- (Be, Zr)-codoped w-AlN with Be on 16.7% and Zr on 16.7% of cation sites, stress-free, one quasi-random Al32Be8Zr8N48 cell: HSE06 (remark: the same calculation in r2SCAN+rVV10 missed its lab check) electromechanical coupling kt² 14.3 %
- alpha-quartz SiO2 [P3221], Ge on Si's site next to interstitial O, charge -1, C1 symmetry, atom: the defect's O, with 1 Si, 1 Ge and 1 O as neighbours: RPBE at r2SCAN's lattice single-atom (Einstein) wavenumber (stiffest axis, with all other atoms held) 564 cm-1
- SiO2 on Si(001) under 1.5% biaxial tension, Si atom (bonded to 4 Si at 2.36 to 2.43 Å; 0.5 Å into the Si from the interface) in a stack: HSE06 (remark: one small model of the interface) intrinsic-atomic-orbital (IAO) charge of Si (ground state) -0.18 e
- loss of one I atom from adsorbed BHI2 to the Mo(321) surface, leaving BHI* and I*: harmonic transition-state theory on r2SCAN+rVV10//rev-vdW-DF2 (remark: the same calculation in rev-vdW-DF2 missed its lab check on barriers; no saddle, as the path falls straight to the products; further bonds break past the saddle) log10 of the forward rate constant in s⁻¹ (200 °C) 12.8, log10 of the forward rate constant in s⁻¹ (300 °C) 12.7, log10 of the forward rate constant in s⁻¹ (400 °C) 12.7, log10 of the backward rate constant in s⁻¹ (300 °C, per site at unit coverages) -17.7, log10 of the reaction probability per collision from the gas (300 °C) 0.0
- beta-Si3N4, complex of oxygen in an interstitial position and a carbon atom occupying a nitrogen lattice site (O_i–C_N), charge +2, spin 1/2, on the N site with 3 Si at a mean 1.73 Å, about C1 symmetry, nucleus: Si with 4 N at 1.70 to 1.92 Å, 2.75 Å from the atom with the most spin: PBEsol on HSE06 geometries (remark: the isotropic part lacks core polarization) isotropic ²⁹Si hyperfine coupling a -65.6 MHz, axial ²⁹Si hyperfine coupling b (A∥ = a + 2b) -3.48 MHz
- an As dangling bond (backed by one Al, one Ga and one In) with O in place of the As near the interface of Al2O3 on As-terminated In0.5Ga0.5As(001), 1.1 Å into the In0.5Ga0.5As from interface 1, the upper As-terminated (001) face of In0.5Ga0.5As against Al2O3: HISS (remark: one site in one model; shallow levels aren't counted) stable charge across the gap of In0.5Ga0.5As 0.00 e
- alpha-CaF2, antimony atom occupying a calcium lattice site (Sb_Ca): r2SCAN (remark: this charge state isn't settled) distance from the Sb atom to its nearest neighbour, Ca (charge -5) 3.19 Å, displacement of the Sb atom from the lattice site (charge -5) 0.94 Å
- O in place of one Ni atom in the top plane of the ferromagnetic Ni(100) surface, O relaxes off the site: BEEF-vdW on rescaled rev-vdW-DF2 geometries (remark: the same calculation in rev-vdW-DF2 missed its lab check on pure metals) substitution energy (O taken from gaseous H2O minus H2, Ni returned to ferromagnetic solid Ni) 0.30 eV, segregation energy (from the like site 5.2 Å deep, negative if this site is favored) -2.73 eV
- O interstitial in amorphous In-Ga-Zn-O (In:Ga:Zn = 3:1:1), at a site where it rests at charge 0 as a peroxide ion, with O bonded to Ga at 1.95 Å, Zn at 2.14 Å, In at 2.30 Å, and O bonded to Zn at 2.09 Å, In at 2.26 Å, In at 2.43 Å, Fermi level at the conduction band minimum, against ½O2: DD-PBE0 (remark: a learned potential made the glass; not checked against measurements, and a related check on crystals missed; one site in one model) formation energy (charge 0) 1.01 eV
- Ga-site-doped GaN (P63mc, [Mg]/([Mg]+[Ga]) = 6.25%, N_Mg = 2.7×10²¹ cm⁻³), periodic array of neutral dopants, at the undoped r2SCAN lattice, no spin-orbit coupling: TASK on r2SCAN geometries (remark: the same calculation in HSE06 missed its lab check) theoretical change in the band gap (undoped host with as many holes in jellium) 0.077 eV, rise of the absorption edge (undoped host with as many holes in jellium) 0.566 eV, optical effective mass (undoped host with as many holes in jellium) 1.40 m_e, unscreened plasma energy (undoped host with as many holes in jellium) 1.64 eV
- reaction vtms* → Si(CH3)3* + CH2CH* on Cu(111), vtms: vinyltrimethylsilane, SiC5H12: harmonic transition-state theory on r2SCAN+rVV10//rev-vdW-DF2 (remark: the same calculation in rev-vdW-DF2 missed its lab check on barriers) log10 of the forward rate constant in s⁻¹ (200 °C) 3.5, log10 of the forward rate constant in s⁻¹ (300 °C) 5.0, log10 of the forward rate constant in s⁻¹ (400 °C) 6.0, log10 of the backward rate constant in s⁻¹ (300 °C, per site at unit coverages) 6.9, log10 of the reaction probability per collision from the gas (300 °C) -4.8
- formation of 2 O* from surface-bound O2 on the (111) facet of Ir with PF3 already adsorbed at an areal density of 2.9 nm⁻², 1.03 nm² cell: r2SCAN+rVV10//rev-vdW-DF2 (remark: the same calculation in rev-vdW-DF2 missed its lab check on clean surfaces' barriers; any barrier to entering the layer is left out) energy of the transition state relative to the gas-phase reactant -1.29 eV
- amorphous InGaZnO4 cooled from the melt at 270 K/ps, O atom (bonded to 2 In and 2 Zn at 1.94 to 2.59 Å), defect-free, quenched sample 2: HSE06 on r2SCAN geometries (remark: such values missed their lab check; a learned potential made the glass) quadrupole coupling C_Q of ¹⁷O 4.39 MHz
- amorphous In-Ga oxide (In:Ga = 1:2), In atom (bonded to 5 O; to 6 O without the defect; 3.66 Å from the defect) at interstitial H (charge +1; as a hydroxyl; nearest metals Ga at 2.5 Å, In at 2.6 Å, In at 2.6 Å, In at 2.9 Å and In at 2.9 Å): LAK on r2SCAN geometries (remark: such values missed their lab check, which had only other elements; a learned potential made the glass; includes a lasting rearrangement of the glass) quadrupole coupling C_Q of ¹¹⁵In -379 MHz
- TiO2 in its rutile form, (100) film at -0.5% biaxial strain, space group Pnnm: LDA (remark: not checked against measurements) strain energy relative to the stress-free cell 1.4 meV per formula unit, mean in-plane stress (positive if tensile) -1.6 GPa
- (Zn, Hf)-codoped w-AlN with Zn on 25% and Hf on 25% of cation sites, stress-free, one quasi-random Al24Zn12Hf12N48 cell: PBEsol longitudinal sound speed along c at open circuit 6.20 km/s
- Na adatom on free-standing monolayer 2H-WSe2: HSE06 (remark: depends on the cell's size; not checked against measurements) formation energy when neutral (from bcc Na) 0.51 eV
- the reaction AlH2(Me-amd)* → AlH(Me-amd)* + H* on Al-terminated RuAl(100), Me-amd: N,N'-dimethylacetamidinate: r2SCAN+rVV10//rev-vdW-DF2 (remark: this method puts whole depositions too far uphill) reaction energy (each species adsorbed separately) 0.91 eV
- Si(100)-(2×1), with one H on each dimer atom, etch step (*Si)2(*SiH)SiF + HF(g) + H2O(g) → (*Si)2SiF2 + *SiH2 + H2O(g) (HF breaking the Si-Si dimer bond, with H2O as the proton's relay), 1.18 nm² cell: transition-state theory on r2SCAN+rVV10 (remark: this method missed its lab check on barriers) log10 of the rate constant of crossing the barrier in s⁻¹ (from the adsorbed state, 25 °C) -4.7, log10 of the rate constant of crossing the barrier in s⁻¹ (from the adsorbed state, 250 °C) 2.0, log10 of the rate constant of crossing the barrier in s⁻¹ (from the adsorbed state, 600 °C) 5.6
- hexagonal La2O3 [P-3m1], Rh on La's site: HSE06 distance from the Rh atom to its nearest neighbour, O (charge +6) 1.87 Å, displacement of the Rh atom from the lattice site (charge +6) 0.59 Å, distance from the Rh atom to its nearest neighbour, O (charge +5) 1.90 Å, displacement of the Rh atom from the lattice site (charge +5) 0.50 Å, distance from the Rh atom to its nearest neighbour, O (charge +2) 1.90 Å, displacement of the Rh atom from the lattice site (charge +2) 0.27 Å
- neutral Fe atom interacting with a neutral Te atom in vacuum, lowest electronic state found, classical scattering by the repulsive part of the potential, Te striking Fe at rest, by laboratory energy: scalar-relativistic r2SCAN (remark: not checked against measurements) nuclear stopping cross section (at 328 eV) 619 eV Å², nuclear stopping cross section (at 985 eV) 1170 eV Å², nuclear stopping cross section (at 3285 eV) 2080 eV Å², nuclear stopping cross section (at 9855 eV) 3300 eV Å²
- aqueous conversion of [Ca(C4H4O6)(H2O)5] (dodecahedral, singlet, ligand bound by 2 alcohol OH and 1 carboxyl O, protonated at coordinated alcohol O ×2) to [Ca(C4H4O6)(H2O)5] (capped trigonal prismatic, singlet, ligand bound by 2 carboxyl O, protonated at alcohol O ×2), ligand, in any protonation state: L-tartrate: LC-ωPBE-D3(BJ)/SMD//B3LYP-D4 with no outer waters (remark: not checked against measurements) standard Gibbs energy change at 25 °C 1.2 kJ/mol
- bare TiN(100), surface Ti atom (bonded to 5 N, and to F of the adsorbate; 0.1 Å above the adsorbate-free surface's top heavy atom) beside reacted HF (split into F (on Ti) and H (on Ti)), coverage 0.86 per nm²: r2SCAN on r2SCAN+rVV10 geometries (remark: other products may be lower) Bader charge of Ti (ground state) 2.05 e, Bader charge of Ti (with the core hole, counting its charge) 1.68 e
- BN* dissociation to B* + N* over the Si-terminated C54-TiSi2(111) slab: r2SCAN+rVV10//rev-vdW-DF2 (remark: the same calculation in rev-vdW-DF2 missed its lab check; the surface itself rearranges; the barrier may be too low, as DFT didn't follow the whole path) activation barrier from the adsorbed reactant 1.44 eV
- wz-GaN with a cation-site Dy concentration of 33.3%, stress-free, one quasi-random Ga32Dy16N48 cell, single domain: LDA (remark: the same calculation in r2SCAN+rVV10 missed its lab check) piezoelectric constant d33 16.0 pm/V, piezoelectric constant d31 -7.1 pm/V, piezoelectric constant d15 -5.8 pm/V, piezoelectric constant d33,f of a clamped film (along c) 8.13 pm/V
- amorphous HfO2 surface bearing 6.7 OH groups per nm², tricarbonyl(trimethylenemethane)ruthenium adsorbed on a full inhibitor layer of butylphosphonic acid (bound by BuPO3H2 + OH* → PC4H10O3* + H2O; 3.3 per nm²), less one molecule per cell,, 1.19 nm² cell: transition-state theory on r2SCAN+rVV10 (remark: not checked against measurements; one patch of a glass that a learned potential made; with estimated vibrations) Arrhenius activation energy of molecular desorption (250 °C) 0.77 eV, log10 of the prefactor of molecular desorption in s⁻¹ (250 °C) 17.6, log10 of the rate constant of molecular desorption in s⁻¹ (150 °C) 8.4, log10 of the rate constant of molecular desorption in s⁻¹ (250 °C) 10.1, log10 of the rate constant of molecular desorption in s⁻¹ (350 °C) 11.3
- B diffusion along the Σ5(310)[001] symmetric tilt GB in bcc W: r2SCAN (remark: this method missed its lab check) activation energy including any defect formation (along [001]) 2.91 eV, activation energy including any defect formation (along [1-30]) 2.91 eV, activation energy in the easiest direction minus the bulk's 1.21 eV, activation energy in the easiest direction minus the bulk's, plus the segregation energy -3.05 eV
- CO adsorbed on Ge(100)-(2×1), with one Cl on each dimer atom, coverage 0.78 per nm², intact: r2SCAN+rVV10 net Bader charge on the adsorbate 0.00 e, vacuum level shift on adsorption -0.01 eV
- beta-MoB [Cmcm], averaged over orientations, single crystal with fully diffuse surfaces: PBEsol + a Boltzmann size-effect model (remark: not checked against measurements; its bulk resistivity comes from a calculation that missed its lab check) square-wire resistivity at 295 K (5 nm wide) 27.3 μΩ cm, square-wire resistivity at 295 K (10 nm wide) 19.8 μΩ cm, square-wire resistivity at 295 K (20 nm wide) 16.0 μΩ cm, square-wire resistivity at 295 K (50 nm wide) 13.8 μΩ cm
- 4H-SiC [P63mc], Pt on Si's site, 4H polytype, hexagonal (h) Si site, charge -1, 3 unpaired electrons, no free-carrier scattering, averaged over directions: r2SCAN + T-matrix and Boltzmann transport (remark: this method missed its lab check on dopants that give free carriers; the defect's scattering is probably a little low; leaves out scattering by the defect's spin or reorientation) lattice thermal conductivity at 300 K (1e17 defects/cm³) 425 W/(m K), lattice thermal conductivity at 300 K (1e18 defects/cm³) 402 W/(m K), lattice thermal conductivity at 300 K (1e19 defects/cm³) 307 W/(m K), lattice thermal conductivity at 300 K (1e20 defects/cm³) 136 W/(m K)
- alpha-Bi2Te3, aluminum in an interstitial position (Al_i): DD-RSH-CAM (remark: a lower state may be missing; spin-orbit coupling matters here, and is left out; this method missed its lab check) transition level above valence band (+3/+1) 0.42 eV, transition level below conduction band (+3/+1) 0.27 eV
- NCH2CHN(a) → CH2CHN(a) + N(a) on NiAl(110)-Al/Ni: rev-vdW-DF2 (remark: not checked against measurements) reaction energy (each species adsorbed separately) 0.20 eV